Calculated properties

When MgZnBe4N4 (space group P-3m1) (gap: HSE06) is calculated with MPB, on r²SCAN with the gap of HSE06, the short-wavelength limit of anomalous group-velocity dispersion in a waveguide is 521 nm.
We ran MPB, on r²SCAN with the gap of HSE06 on majindeite (Mg2Mo3O8) and found that its short-wavelength limit of anomalous group-velocity dispersion in a waveguide is 717 nm.
When orthorhombic Be5Ge2N6 (space group C222) is calculated with MPB, on r²SCAN with the gap of HSE06, the short-wavelength limit of anomalous group-velocity dispersion in a waveguide is 509 nm.
We ran MPB, on r²SCAN with the gap of HSE06 on cubic Y2Zr2O7 (space group Fd-3m) and found that its short-wavelength limit of anomalous group-velocity dispersion in a waveguide is 567 nm.
We ran MPB, on r²SCAN with the gap of HSE06 on zinc-blende AlP (space group F-43m) (remark: the shortest wavelength that was tried) and found that its short-wavelength limit of anomalous group-velocity dispersion in a waveguide is 620 nm.
When CaSiN2 (space group I-42d) (gap: G0W0) is calculated with MPB, on r²SCAN with the gap of G0W0 from r²SCAN, the short-wavelength limit of anomalous group-velocity dispersion in a waveguide is 536 nm.
We ran MPB, on r²SCAN with the gap of HSE06 on triclinic AlSiS3 (space group P-1) and found that its short-wavelength limit of anomalous group-velocity dispersion in a waveguide is 645 nm.
We ran MPB, on r²SCAN+rVV10 with the gap of HSE06 on triclinic In4Al15BAs20 (space group P1) and found that its short-wavelength limit of anomalous group-velocity dispersion in a waveguide is 706 nm.
When rhombohedral BeSn(BO3)2 (space group R-3) is calculated with MPB, on r²SCAN with the gap of HSE06, the short-wavelength limit of anomalous group-velocity dispersion in a waveguide is 529 nm.
When InAl4As5 (space group P21) is calculated with MPB, on r²SCAN+rVV10 with the gap of HSE06, the short-wavelength limit of anomalous group-velocity dispersion in a waveguide is 696 nm.
When tetragonal Lu3Mg2GaTi2O12 (space group I4_1/acd) (gap: G0W0) is calculated with MPB, on r²SCAN with the gap of G0W0 from r²SCAN, the short-wavelength limit of anomalous group-velocity dispersion in a waveguide is 539 nm.
When monoclinic Ga5Al10Sb8As7 (space group C2) is calculated with MPB, on r²SCAN+rVV10 with the gap of HSE06 (remark: the shortest wavelength that was tried), the short-wavelength limit of anomalous group-velocity dispersion in a waveguide is 799 nm.
When K2Cu2TiS4 (space group P42/mcm) (gap: HSE06) is calculated with MPB, on r²SCAN+rVV10 with the gap of HSE06, the short-wavelength limit of anomalous group-velocity dispersion in a waveguide is 842 nm.
When monoclinic Zn(N3)2 (space group C2) is calculated with MPB, on r²SCAN with the gap of HSE06, the short-wavelength limit of anomalous group-velocity dispersion in a waveguide is 725 nm.
We ran MPB, on r²SCAN with the gap of HSE06 on orthorhombic AlSi4C4N (space group Pmc2_1) and found that its short-wavelength limit of anomalous group-velocity dispersion in a waveguide is 502 nm.
When monoclinic Ac2ScAlO6 (space group C2/m) is calculated with MPB, on r²SCAN with the gap of HSE06, the short-wavelength limit of anomalous group-velocity dispersion in a waveguide is 523 nm.
When Bi2SbAsO8 (space group P-1) (gap: G0W0) is calculated with MPB, on r²SCAN+rVV10 with the gap of G0W0 from r²SCAN, the short-wavelength limit of anomalous group-velocity dispersion in a waveguide is 567 nm.
When trigonal Mg2P2Se6 (space group P-31c) is calculated with MPB, on r²SCAN with the gap of HSE06, the short-wavelength limit of anomalous group-velocity dispersion in a waveguide is 655 nm.
We ran MPB, on r²SCAN+rVV10 with the gap of HSE06 on Si4B30As4P (space group P-1) and found that its short-wavelength limit of anomalous group-velocity dispersion in a waveguide is 543 nm.
We ran MPB, on r²SCAN with the gap of HSE06 on HfSnGeO6 (space group Pna21) (gap: HSE06) and found that its short-wavelength limit of anomalous group-velocity dispersion in a waveguide is 543 nm.
When MgBe7Te8 (space group F-43m) is calculated with MPB, on r²SCAN+rVV10 with the gap of HSE06, the short-wavelength limit of anomalous group-velocity dispersion in a waveguide is 638 nm.
We ran r²SCAN+D4 with the gap of HSE06 on AlSiS (space group R-3m) (remark: the shortest wavelength that was tried) and found that its short-wavelength limit of anomalous group-velocity dispersion in a waveguide is 922 nm.
We ran MPB, on r²SCAN with the gap of HSE06 on LuTaO4 (space group P2/c) and found that its short-wavelength limit of anomalous group-velocity dispersion in a waveguide is 546 nm.
When MgHfTeO6 (space group P42nm) is calculated with MPB, on r²SCAN with the gap of HSE06, the short-wavelength limit of anomalous group-velocity dispersion in a waveguide is 571 nm.